Hf2TeSeS2, sheet, +1% biaxial strain in its plane by r²SCAN → electron affinity χ 4.89 eV
TaNbP2 (space group C2) by PET-OMat-S (machine-learned potential) → bulk modulus B_0 197 GPa
LaBiAl2O6 (space group I-42m), +2.4% biaxial strain in the (001) plane by PBE → strain energy per atom 10.64 meV/atom, direction-averaged in-plane stress σ_ip (positive for tension) 6.294 GPa
SnSi4C5 (space group R3m), at 9 GPa by PBE → lattice parameter a 3.147 Å, unit cell dimension c 38.87 Å, crystal density 4.351 g cm⁻³, average nearest-neighbour interatomic distance 1.885 Å, shortest center-to-vertex distance in the C coordination polyhedron 1.826 Å, d_max from C to its first coordination shell 2.042 Å